According to RPBE, BaCuB2O5 [C2] has an electronic contribution to the dielectric constant of 3.84.

According to BLYP, orthorhombic CaTa₂O₆ has an electronic contribution to the dielectric constant of 4.84.